Calculated properties

Q: What does rigid-ion Morse (force field) give for cubic GeTiO4 (F-43m) (-4.5% biaxial strain in the (001) plane)?
A: The volume is 21.4 Å³/atom.